## an O vacancy near the interface of amorphous Al2O3 on SnO(001), 2.6 Å into the amorphous Al2O3 from interface 2, at a site bonded to 3 Al
r2SCAN+rVV10 results
remark: one site in one model; one charge is only metastable; a lower structure may be missing; the same calculation in HSE06 missed its lab check
transition level above valence band of SnO (+2/+1): 0.22 eV
transition level above valence band of SnO (+2/0): -0.07 eV